First-principles data

[DFT-PBEsol] (010) 180° domain wall in orthorhombic Pca21 HfO₂, tetragonal motif preserved, 0.5 u.c. polar-layer shift, strains εaa = 0% and εbb = -1.5% transverse to the polarization (remark: not checked against measurements): domain wall energy density = 413.1 mJ/m², wall-migration barrier for the entire wall advancing one step, each O staying in its own cation tetrahedron = 88.9 mJ/m², ΔP across the domain wall with O confined to its cation tetrahedron = 113.5 μC/cm2
[HSE06 on r²SCAN+rVV10 geometries] the 180° domain wall on (21-30) in wurtzite ZnS, an IDB* with a kink every 2½ cells, whose step moves those kinks, at -4% biaxial strain across the polar axis (remark: not checked against measurements): domain wall energy density = 210.6 mJ/m², Ea for one-step motion of the whole domain wall, per unit area = 113.4 mJ/m²
[r²SCAN on r²SCAN+rVV10 geometries] 180° (112̄0) wall in R3c-structured LiNb₀.₂₅₀Ta₀.₇₅₀O₃, the Y wall, one random arrangement of 220 sites (remark: not checked against measurements): domain wall energy density = 103 mJ/m², mean Eb for domain wall motion by one step, wall kept flat = 26 mJ/m²
[r²SCAN on r²SCAN+rVV10 geometries] (112̄0)-oriented 180° domain wall in Al₀.₇₅₀Yb₀.₂₅₀N with the wurtzite structure, armchair 180° wall, one random site decoration, 240 sites (remark: not checked against measurements): domain wall energy density = 250 mJ/m², mean Eb for domain wall motion by one step, wall kept flat = 192 mJ/m²
[HSE06 on r²SCAN+rVV10 geometries] (213̄0)-oriented 180° domain wall in AlN with the wurtzite structure, array of kinks spaced 2.5 cells apart on an IDB*, wall moves as the kinks move (remark: not checked against measurements): domain wall energy density = 282.7 mJ/m², Ea for one-step motion of the whole domain wall, per unit area = 198.1 mJ/m²
[r²SCAN+rVV10] (314̄0)-oriented 180° domain wall in MgS with the wurtzite structure, IDB* with kinks 3.5 u.c. apart, migration step = shift of the existing kinks, -3% biaxial strain ⊥ c (remark: not checked against measurements): domain wall energy density = 129.7 mJ/m², Ea for one-step motion of the whole domain wall, per unit area = 70.6 mJ/m², threshold field for barrier-free displacement of the whole domain wall at 0 K = 27 MV/cm, polarisation difference between the two domains separated by the wall = 123.0 μC/cm2
[LDA on r²SCAN+rVV10 geometries] the 180° domain wall on (11-20) in R3c LiTaO3, the Y wall (remark: not checked against measurements): domain wall energy density = 64.9 mJ/m², Ea for one-step motion of the whole domain wall, per unit area = 26.6 mJ/m²
[HSE06 on r²SCAN+rVV10 geometries] (100) 180° domain wall in orthorhombic Pca21 ZrO₂, with the tetragonal pattern reversed and the polar layers in register, at -2% biaxial strain across the polar axis (remark: not checked against measurements): domain wall energy density = 189.3 mJ/m², DW motion barrier, whole wall one step, O crossing the cation plane = 37.7 mJ/m²